Computed values

Q: What does vdW-DF-cx give for the (11-20) surface of Ga2NP (R3m) (3.5 Å film) (remark: doubtful: it includes the strain energy of another functional's geometry)?
A: The surface energy is 0.7 J/m2.